Compound, Space group, System, Functional, Remark, Result, experiment
intermetallic Rh₂TaSn, I4/mmm, -, r2SCAN, -, calculated bandgap 0.0 eV, -
RhIr2S5, P-1, -, r2SCAN+rVV10, the magnetic order is undecided, magnetic moment 0.0 μB/atom, -
Cl₇IS, P2₁/c, -, HSE06+D3, -, volume per atom 28 A^3/atom, -
aluminum molybdenum oxide Al₂MoO₅, C2/m, -, r2SCAN, -, mass density 4.54 g/cm^3; E_hull (compound itself excluded from the hull) 118 meV atom⁻¹; cohesive energy 6.12 eV/atom, -
lanthanum chromium titanium nitride La₉Cr₂Ti₄N₁₈, C2/m, -, r2SCAN, -, volume per atom 14 A^3/atom, -
copper silicide CuSi₃, R-3m, -, r2SCAN, -, volume per atom 18 A^3/atom, -
Mn7As3, C2, -, r2SCAN+rVV10, -, mass density 6.16 g/cm^3; E_hull (compound itself excluded from the hull) 176 meV atom⁻¹; cohesive energy 3.51 eV/atom; DOS at EF 0.49 per eV per atom, -
cesium silver molybdenum sulfide CsAgMoS₄, I-4, -, diffusion Monte Carlo on cohesion (with LDA's fixed nodes), -, diffusion Monte Carlo cohesive energy 3.54 eV/atom, -
vanadium oxide V₂O₃, Fddd, -, r2SCAN, -, ΔEf -2.6 eV/atom, "V2O3 (hexagonal, R-3c): formation enthalpy = -1218.8 kJ/mol, or -2.5264 eV/atom (298 K)"
double perovskite Ca₂O₆OsSc, -, -, r2SCAN, -, mass density 5.73 g/cm^3; E_hull (compound itself excluded from the hull) -36 meV atom⁻¹; cohesive energy 6.12 eV/atom, -
silver indium hafnium oxide Ag₃InHfO₅, P2/c, -, r2SCAN, -, ΔEf -1.6 eV/atom, -
MgMoO, P4/mmm, -, r2SCAN, the magnetic order is undecided, maximum magnetic moment on an individual atom 0.23 Bohr magnetons; μ_0M_s 0.05 T; magnitude of the spin polarization at the Fermi level 10 %; min(E_non-FM) − EFM 0.0 meV per magnetic atom, -
BiIO₄Y₄, Cmmm, (311) surface plane, r2SCAN, -, surface energy σ 0.7 J m-2, -
TlNdTe2, R-3m, -, r2SCAN+rVV10, -, volume per atom 36 A^3/atom, -
LiLuO2, I41/amd, -, DD-RSH-CAM with spin-orbit coupling, -, calculated bandgap 7.5 eV, -
Cu3Sc5S4, R-3m, -, r2SCAN, -, mass density 4.36 g/cm^3; E_hull (compound itself excluded from the hull) 132 meV atom⁻¹; cohesive energy 5.00 eV/atom; DOS at EF 0.45 per eV per atom, -
In7Si2, Cmce, -, r2SCAN, -, mass density 6.26 g/cm^3; cohesive energy 2.86 eV/atom; DOS at EF 0.37 per eV per atom, -
FMgPSr, P-3m1, -, r2SCAN, -, mass density 3.27 g/cm^3; E_hull (compound itself excluded from the hull) 10 meV atom⁻¹; cohesive energy 4.24 eV/atom, -
lutetium scandium aluminum oxide Lu₃Sc₂Al₃O₁₂, Ia-3d, -, HSE06, -, calculated min. direct gap 6.37 eV, -
intermetallic La₃Th₄Ga₃, P2₁/m, -, r2SCAN, the magnetic order is undecided, magnitude of the spin polarization at the Fermi level 12 %; min(E_non-FM) − EFM 0.0 meV per magnetic atom, -
nickel sulfide NiS, F-43m, -, r2SCAN+rVV10, -, magnetic moment 0.0 μB/atom, -
YBiCoS5, P-1, -, r2SCAN+rVV10, -, ΔEf -0.9 eV/atom, -
N₅SiW₃, P-3, -, r2SCAN+rVV10, -, mass density 11.58 g/cm^3; E_hull (compound itself excluded from the hull) 3 meV atom⁻¹; cohesive energy 6.80 eV/atom; DOS at EF 0.03 per eV per atom, -
aluminum bismuth antimonide Al₂BiSb, P-4m2, -, r2SCAN+rVV10, -, mass density 5.24 g/cm^3; E_hull (compound itself excluded from the hull) 17 meV atom⁻¹; cohesive energy 3.31 eV/atom, -
intermetallic Sc₁₆NiGa₆Al₉, Fm-3m, -, r2SCAN, -, magnetic moment 0.0 μB/atom, -
titanium aluminum antimonide Ti₅AlSb₂, I4/mcm, -, r2SCAN, -, ΔEf -0.6 eV/atom, -
Ca2SnSiTe6, Pnma, -, r2SCAN, -, mass density 4.50 g/cm^3; E_hull (compound itself excluded from the hull) 143 meV atom⁻¹; cohesive energy 3.29 eV/atom, -
magnesium cobalt selenide Mg₂CoSe₃, P-3m1, -, r2SCAN+rVV10, -, volume per atom 19 A^3/atom, -
CaCu₃LiO₁₂Ru₃, R-3, -, "r2SCAN+U, by a search for non-collinear orders", -, net moment μ_net with unconstrained spin directions 5.97 μB per formula unit, -
Al₂Co₃FeHfMo, Pmm2, "double counting: fixed, bands: pbesol, kelvin: 600", PBEsol+DMFT at 600 K with a fixed double counting, -, share of the density of states projected onto magnetic ions at the poorer gap edge in dynamical mean-field theory (0 if there is no gap or a wide band sets it) 0.00 %, -
intermetallic Ba₃Zn₃Bi₄, C2/c, -, r2SCAN, -, magnetic moment 0.0 μB/atom, -
Nb5Si2, Cmce, -, r2SCAN, -, magnetic moment 0.0 μB/atom, -